Computed values

crystal  symmetry  case  theory  net magnetization [μB/atom]
Fe7Pd3  P3m1  on the lattice of Fe7Co3  vdW-DF2  1.83